Simulation summary

MACE-MPA-0 (machine-learned potential) gives tetragonal Fe7Al (space group I4/mmm, No. 139) a bulk modulus B of 181 GPa.

PET-OMat-S (machine-learned potential) predicts that tetragonal MnS (manganese monosulfide) (space group P42/mnm, No. 136) (using the CdS cell parameters) has a bulk modulus B of 33 GPa. In experiments on unstrained MnS (alabandite, Fm-3m), the bulk modulus is 72 GPa (powder, isothermal, static compression).

PET-OMat-S (machine-learned potential) gives LaAu4Sn (space group F-43m) a bulk modulus B of 94 GPa.

PBEsol gives rhombohedral MgTi3Fe4 (space group R-3m, No. 166) a bulk modulus B of 174 GPa.

PET-OMat-S (machine-learned potential) gives Co2TiSi2 (space group I4/mmm) a bulk modulus B of 174 GPa.

r2SCAN gives triclinic CdGaAlSe3Te (space group P1, No. 1) a bulk modulus B of 36 GPa.

MACE-MPA-0 (machine-learned potential) gives cubic Ba2BiPO6 (space group Fm-3m, No. 225) a bulk modulus B of 130 GPa.

PBEsol predicts that monoclinic Ca2AgBiTe4 (space group P2/m, No. 10) has a bulk modulus B of 47 GPa.

PET-OMAD-S (machine-learned potential) predicts that orthorhombic BaAu2HfS4 (space group I222, No. 23) has a bulk modulus B of 37 GPa.

PBEsol gives CsFe2As2 (space group I4/mmm) a bulk modulus B of 52 GPa.

MACE-MPA-0 (machine-learned potential) gives Pb2MgS3 (space group I4/mmm) a bulk modulus B of 33 GPa.

optB88-vdW predicts that cubic AuGeSb (space group F-43m, No. 216) has a bulk modulus B of 69 GPa.

HSE06 predicts that In2SnSTe2 (space group P3m1) (remark: doubtful: it relaxed to a cell whose proportions differ from the given one's by over 8%) has a bulk modulus B of 31 GPa.

SevenNet-0 (machine-learned potential) gives tetragonal Ru2PtGa3 (space group P4/mmm, No. 123) a bulk modulus B of 177 GPa.

MACE-MPA-0 (machine-learned potential) predicts that rhombohedral ordered ScSe0.2Te0.8 (space group R-3m, No. 166) has a bulk modulus B of 61 GPa.

rigid-ion Morse (force field) gives orthorhombic BaZr4O9 (space group Pmmn, No. 59) a bulk modulus B of 128 GPa.